HSE06 hybrid DFT predicts that an O vacancy in amorphous In-Ga-Zn oxide (In:Ga:Zn = 3:2:1) (174-atom sample no. 8) (remark: a learned potential made the glass; not checked against measurements; the RPA puts such levels lower in energy) has a +2/0 transition level depth below the conduction band edge, from the global-minimum site of each charge state of 0.01 eV.

r2SCAN meta-GGA gives an oxygen–zirconium divacancy in monoclinic zirconia (lowest-energy structure taken separately for each charge) (remark: not checked against measurements) a relaxation volume for q = -2, EF at the VBM of 4.6 Å3, a ΔV_rel (q = -2, EF = EC) of 4.4 Å3, a slope of defect formation energy vs. (001) biaxial tensile strain, charge state -2, Fermi level at VBM of -120 meV/% and a slope of defect formation energy vs. tensile strain, uniaxial stress along [100], charge -2, Fermi level at the valence band edge of -91 meV/%.

ωB97M-V//ωB97X-D3(BJ) predicts that gaseous InH2(NiPr2) (name: (diisopropylamido)dihydridoindium) (remark: not checked against measurements) has a VIE of 7.55 eV, an adiabatic ionization energy of 6.98 eV, an EA_ad of 0.44 eV and a vertical detachment energy (VDE) of the anion of 1.20 eV.

PBE0-D3(BJ)//ωB97X-D3(BJ) predicts that the gas-phase dissociative ionization e⁻ + CHF2CF2CHF2 → CHF2CF2CF2⁺ + H + 2 e⁻ (parent molecule: 1,1,2,2,3,3-hexafluoropropane) has a thermochemical reaction threshold ΔE(0 K) of 13.07 eV.

r2SCAN+rVV10 predicts that the reaction Al-O + HF → Al-F + H-O of one molecule with one Al-O bond in Zr2Al2O7 with an amorphous structure (attack on Al with 4 O ligands, at one bond of length 1.74 Å selected for a low TS, leaving O attached to 2 Al and 1 Zr at 115° and 129° relative to the bond) (remark: a learned potential made the glass; other bonds change too; the molecule splits at another bond first; the attacked bond doesn't fully break) has a ZPE(products) − ZPE(free reactant molecule) − ZPE(empty glass) of 0.12 eV.

scalar-relativistic r2SCAN gives an isolated system of one neutral helium atom and one neutral yttrium atom (lowest-lying electronic state obtained) an energy difference ΔE between the second-lowest and lowest electronic configurations found at a separation of 2.2 Å of 0.30 eV, an energy difference ΔE between the second-lowest and lowest electronic configurations found at a separation of 2.4 Å of 0.24 eV, an energy difference ΔE between the second-lowest and lowest electronic configurations found at a separation of 2.6 Å of 0.19 eV, an energy difference ΔE between the second-lowest and lowest electronic configurations found at a separation of 2.8 Å of 0.15 eV, an energy difference ΔE between the second-lowest and lowest electronic configurations found at a separation of 3 Å of 0.11 eV and an energy difference ΔE between the second-lowest and lowest electronic configurations found at a separation of 3.25 Å of 0.06 eV.

ωB97X-D3(BJ) gives gaseous Si(CH2tBu)(OMe)3 (name: trimethoxy(neopentyl)silane) a θ_max(O–Si–O) of 111 °.

RPBE//r2SCAN+rVV10 predicts that the reaction BuCCH → C6H9* + H* (by C-H scission; BuCCH = 1-hexyne) on bare (110) face of molybdenum (1.12 nm² supercell) (remark: r2SCAN+rVV10 missed its lab check on barriers) has an activation barrier relative to the adsorbed state of 1.06 eV and a transition-state energy relative to the separated reactants of -1.78 eV.

r2SCAN+rVV10//rev-vdW-DF2 predicts that the surface reaction chain-C6(ads) → 2 CCC(ads) on the Si-terminated (10-12) surface of NbSi2 (chain-C6: a chain of bare carbon atoms) (remark: the same calculation in rev-vdW-DF2 missed its lab check; the surface itself rearranges) has an activation barrier relative to the adsorbed reactant of 1.61 eV.

RPBE ΔSCF on r2SCAN+rVV10 geometries gives an O atom (bonded to H and C, and to Ti of the surface) of intact adsorbed MeOH on bare TiSi2 (001) substrate (C54 phase) (θ = 0.64 nm⁻²) (remark: its lab check passed, but had no case like this; the thin slab distorts; the surface is metastable, as it has a lower form) an O 1s BE (vs. EF, one-point calibration to experiment) of 534.20 eV.

transition-state theory on r2SCAN on r2SCAN+rVV10 geometries predicts that one triplet O2 molecule in Si32P4O74 supercell representing PSG with Si/P = 8 (remark: not checked against measurements; the glass is a bond-switching model; the search can miss sites where the gas takes an electron or reacts; uncertain by an order of magnitude or more; a real film may be far more permeable) has a log10 of the permeation coefficient in mol/(m·s·Pa) (low-pressure limit, 25 °C, median of 5 cells) of -29.8, a log10 of the permeation coefficient in mol/(m·s·Pa) (low-pressure limit, 200 °C, median of 5 cells) of -24.5, a log10 of the permeation coefficient in mol/(m·s·Pa) (low-pressure limit, 400 °C, median of 5 cells) of -21.7 and a log10 of the permeation coefficient in mol/(m·s·Pa) (low-pressure limit, 900 °C, median of 5 cells) of -18.8.

r2SCAN+rVV10 predicts that ZrO2 (polar orthorhombic, Pca2_1) with Y on 6.25% of cation sites and O-site vacancies of which 1.56% of O sites are compensating and 3.12% uncompensated (zero stress, single Zr30Y2O61 SQS, single domain, axis 1 ∥ long axis, axis 3 ∥ P (fluorite reference)) (remark: not checked against measurements) has a piezoelectric charge coefficient (d33) of -3.8 pm/V, a piezoelectric charge coefficient (d31) of -0.6 pm/V, a piezoelectric charge coefficient (d32) of -2.9 pm/V, a piezoelectric charge coefficient (d15) of -1.5 pm/V, a piezoelectric charge coefficient (d24) of 8.9 pm/V and a film piezoelectric modulus d33,f under substrate clamping, along c of -4.96 pm/V.

ωB97M-V//r2SCAN+rVV10 gives the reaction O-[C5H13O2Si]* + Ru(EtCp)2 → O-Ru(EtCp)* + [C5H13O2Si]EtCp (Ru(EtCp)2 = bis(ethylcyclopentadienyl)ruthenium) at a full inhibitor layer of trimethoxy(propyl)silane (bound by Si(nPr)(OMe)3 + H* → SiC5H13O2* + CH4O; 2.8 per nm²), less one molecule per cell, on amorphous SiO2 with 4.1 OH per nm² (1.45 nm² cell) (remark: not checked against measurements; from a constrained structure, not a true saddle; one patch of a glass that a learned potential made; the slab has a lower form) a transition-state energy relative to the separated reactants of 4.46 eV and an activation barrier relative to the adsorbed state of 5.39 eV.

transition-state theory on optB88-vdW//r2SCAN+rVV10 gives tetrakis(dimethylamido)molybdenum adsorbed on a full inhibitor layer of bis(dimethylamino)dimethylsilane (bound by SiMe2(NMe2)2 → SiC4H12N* + C2H6N*; 1.3 per nm²) on bare (110) face of tungsten (1.48 nm² supercell) (remark: not checked against measurements; with estimated vibrations) a log10 of the molecular desorption rate constant in s⁻¹ at 150 °C of 10.0, a log10 of the molecular desorption rate constant in s⁻¹ at 250 °C of 11.6 and a log10 of the molecular desorption rate constant in s⁻¹ at 350 °C of 12.7.

RPBE//rev-vdW-DF2 gives SiI2OC(CH3)(CHC(CH3)(O))(a) fragmentation to acac(a) + SiI2(a) on (011)-oriented IrSi with a terminating layer of Si (axes chosen so that b < a < c) (acac: acetylacetonate) (remark: not checked against measurements) a reaction energy at infinite separation of the adsorbed species of -0.04 eV.

HSE06 hybrid DFT gives interstitial Ru in BN (F-43m) (remark: a lower state may be missing; not converged with the cell's size; less sure for a partly filled d or f shell; a charge may not be stable; the host's gap may be too narrow; this method missed its lab check) a (+/0) donor level above the valence band of 3.67 eV and a (+/0) donor level below the conduction band of 2.12 eV.

rev-vdW-DF2 gives GaEt3 adsorbed on bare Co(0001) (coverage 1.19 per nm², intact) (remark: the same calculation in r2SCAN+rVV10 missed its lab check; at best metastable, as a reacted form is lower in r2SCAN+rVV10) an adsorption energy (negative if bound) of -1.32 eV.

scalar-relativistic Hartree-Fock gives an isolated system of one neutral silicon atom and one neutral zinc atom (lowest-lying state found, classical elastic scattering, repulsive part of the interaction, vs. relative kinetic energy) (remark: not checked against measurements) a σm at 100 eV of 3.00 Å², a σm at 300 eV of 1.78 Å², a σm at 1000 eV of 0.900 Å² and a σm at 3000 eV of 0.418 Å².

HSE06-D3(BJ)//r2SCAN+rVV10 gives the reaction PH2C(CH3)3(g) → PHC(CH3)3* + H* (dissociative adsorption) at neighbouring atoms of two dimers in one row (bare Si and bare Si) on bare silicon (001) wafer surface, 2×1 reconstructed (2.36 nm² surface cell) (remark: not checked against measurements; the path was followed in a higher electronic state) an overall reaction energy, from the separated reactants to the product of -2.39 eV.

ωB97M(2)//PBE0-D3(BJ) gives the gas-phase reaction AlH2(vinyl) → AlH3 + C2H2 (remark: not checked against measurements) a one-step enthalpic barrier at 298 K of 186.8 kJ mol⁻¹.

rev-vdW-DF2 on r2SCAN+rVV10 geometries predicts that isolated sodium atom on a free-standing hexagonal BN monolayer with a single nitrogen vacancy (remark: the same calculation in r2SCAN+rVV10 missed its lab check) has a binding strength at the deepest site, measured from the isolated atom (positive if bound) of 1.07 eV, an energy of the transition state for crossing the sheet, with the free atom as zero of 3.69 eV, an energy relative to an adatom on the pristine sheet at its deepest site of -0.92 eV and a relative energy of the pass-through transition state (zero: adatom on pristine sheet) of 3.84 eV.

LAK on r2SCAN geometries gives 3C-SiC:Ge (F-43m, 0.926% of C sites, [Ge] = 4.5×10²⁰ cm⁻³) (periodic dopants in charge state q = 0, undoped lattice parameters from r2SCAN, w/o SOC) (remark: not checked against measurements) a calculated host bandgap before doping of 2.135 eV and a calculated E_LUMO − E_HOMO of the doped cell over the sampled k-points of 1.722 eV.

optB88-vdW//rev-vdW-DF2 gives BCl2* → BCl* + Cl* on Ru(0001) precovered with 23.6 B/nm² (surface cell area 1.02 nm²) (remark: the same calculation in rev-vdW-DF2 missed its lab check on clean surfaces' barriers; the layer has a lower arrangement that the search missed; the barrier may be too high, as the path starts above the reactants' lowest state; the surface itself rearranges; the layer rearranges into a lower form than its reference; the search may have missed a lower arrangement of the layer) an activation barrier relative to the adsorbed reactant of 0.60 eV and an ETS(covered) − ETS(clean), both relative to the gas phase of 0.68 eV.

HSE06 hybrid DFT predicts that C substituting for O complexed with F substituting for O in monoclinic gallium oxide (lowest-energy structure taken separately for each charge) (remark: not checked against measurements) has a minimum principal component of the elastic dipole tensor, charge state -1, Fermi level at the valence band maximum (positive for expansion) of 11.8 eV, an intermediate principal value of the force dipole tensor (elastic dipole, positive for dilation of the crystal) in the -1 charge state, EF at the valence band top of 14.7 eV and a largest eigenvalue of the defect force-dipole tensor at charge -1, with the Fermi level at the valence band edge (positive when the defect expands the lattice) of 14.9 eV.

LC-ωPBE-D3(BJ)/SMD//B3LYP-D4 gives HF-mediated Si–O bond cleavage of Si(OH)3-OH in water (1 further explicit water, etchant at 1 mol/L, associative path) (remark: this method missed its lab check) a Gibbs free energy of the reactant complex relative to the separated reactants at 25 °C of 24.0 kJ mol⁻¹, a ΔG‡(TS1) relative to separated reactants (Si–F formation + 2 H transfers, 25 °C) of 82.4 kJ mol⁻¹, a Gibbs free energy of the intermediate (adduct) relative to the separated reactants at 25 °C of 23.1 kJ mol⁻¹, a G(TS2) − G(separated reactants) for the Si–O bond-breaking step at 25 °C of 25.5 kJ mol⁻¹ and a free energy of the product complex with respect to the isolated reactants at 25 °C of -3.5 kJ mol⁻¹.

optB88-vdW//r2SCAN+rVV10 gives HfI4 adsorbed on a full inhibitor layer of ethanol (bound by EtOH + OH* → C2H5O* + H2O; 5.9 per nm²) on non-crystalline HfO2 with 6.7 surface OH groups per square nanometer (1.19 nm² supercell) (remark: not checked against measurements; one patch of a glass that a learned potential made) an E_ads of the molecule (negative = bound) of -0.91 eV.

LAK on r2SCAN geometries gives an O atom (bonded to 1 In and 3 Zn at 1.99 to 2.22 Å) in amorphous indium gallium zinc oxide with an atomic ratio of In:Ga:Zn = 2:1:1 (pristine, quenched model 6) (remark: such values missed their lab check; a learned potential made the glass) a ¹⁷O quadrupolar coupling constant C_Q of -1.63 MHz.

HSE06 hybrid DFT gives the O-site N dopant in amorphous InGaZnO (In/Ga/Zn = 2/2/1) (on O site, pre-defect bond distances 1.91 Å to Zn and 2.14/2.18/2.25 Å to In) (remark: a learned potential made the glass; not checked against measurements, and a related check on crystals missed; one site in one model) a (+/−) transition level above the valence band of 1.87 eV.

optB88-vdW//rev-vdW-DF2 predicts that rutile nickel fluoride (remark: not checked against measurements; open d shells are described poorly without a U) has a heat of formation at 298 K from solid nickel and F2 gas at 1 bar, with harmonic phonons of -1.880 eV/atom.

ωB97M-V//ωB97X-D3(BJ) predicts that gaseous CF3CH2CF2 (remark: not checked against measurements) has an adiabatic ionization energy of 8.15 eV.

r2SCAN+rVV10 gives a vacuum-separated Hf0.5Zr0.5O2 (110) slab containing 4 cation layers and constructed from the monoclinic structure (space group P21/c) (interleaved Hf and Zr atomic planes, adsorbate-free) (remark: not checked against measurements) a mean nearest-neighbor cation–anion distance in cation layer 1 from the surface (two-face average) of 2.071 angstrom and a mean nearest-neighbor cation–anion distance in cation layer 2 from the surface (two-face average) of 2.118 angstrom.

binary-encounter-Bethe (BEB) theory on Hartree-Fock orbitals with an ωB97M-V threshold gives gaseous ZrCpF (name: (cyclopentadienyl)fluorozirconium) (remark: not checked against measurements; Hartree-Fock's electronic state may differ from DFT's) a total ionization cross section at an incident electron energy of 50 eV of 15.3 Å², a total ionization cross section at an incident electron energy of 70 eV of 16.2 Å², a total ionization cross section at an incident electron energy of 100 eV of 15.8 Å², a total ionization cross section at an incident electron energy of 200 eV of 12.7 Å², a total ionization cross section at an incident electron energy of 500 eV of 7.54 Å² and a total ionization cross section at an incident electron energy of 1000 eV of 4.60 Å².